First-principles data

Task: estimate the DFT-r2SCAN result for Re3S4Br [P21/c, #14].
Answer: energy above the ground-state hull 0.0 meV atom⁻¹, cohesive energy per atom 5.15 eV/atom, volumetric mass density 6.64 g cm⁻³ and spin-orbit-corrected formation energy per atom -0.645 eV/atom

Task: estimate the r2SCAN+rVV10 result for C20H12Cl4N2O2 [P-1, #2].
Answer: Pugh's ratio B/G 1.82, longitudinal elastic wave velocity (vl) 3.85 km/s, sound velocity vT (shear mode) 2.17 km/s, vm 2.41 km/s, Debye temperature (ΘD) 319 K and minimum lattice thermal conductivity κ_min 0.90 W m-1 K-1

Q: What does r2SCAN+rVV10 give for Na4SbI [I41/amd, #141]?
A: The mean atoms-in-molecules (AIM) basin volume for Na is 11.9 Å3, the mean atoms-in-molecules (AIM) basin volume for Sb is 83.2 Å3 and the mean atoms-in-molecules (AIM) basin volume for I is 69.0 Å3.

Task: estimate the DFT-HSE06 result for NdPaN2Se [I4mm, #107] (remark: 4f levels left out).
Answer: theoretical direct gap Eg^dir 2.56 eV, theoretical band gap including spin-orbit coupling 2.34 eV and theoretical lowest direct bandgap including spin-orbit interaction 2.34 eV

Q: What does r2SCAN shifted to the HSE06 gap + spin-orbit coupling give for Tl3Bi2ScS6 [C2/m, #12]?
A: The refractive index n (λ → ∞) is 3.43, the high-frequency dielectric constant ε∞ is 11.8, the optical constant n at 589 nm is 4.52, the birefringence Δn at long wavelengths is 0.046, the Δn(589 nm) is 0.125 and the direct absorption onset at α = 1 μm⁻¹ is 1.67 eV.

Task: estimate the DFT-r2SCAN result for Ca2Zn5Si3 [P4mm, #99].
Answer: unscreened plasma frequency 4.26 eV, rms electron group velocity at EF 7.55 ×10⁵ m/s, ρ0λ product 21.6 ×10⁻¹⁶ Ω m², min. plasma freq. 2.20 eV, largest intraband plasma frequency 4.99 eV and ρ × λ (best axis) 16.3 ×10⁻¹⁶ Ω m²

Q: What does DFT-r2SCAN give for Ag2PO4 [P-1]?
A: The magnetization M is 0.00 Bohr magnetons per atom.

Task: estimate the DFT-HSE06 result for NaHg2OsO4 [I-4m2, #119].
Answer: theoretical direct gap Eg^dir 1.48 eV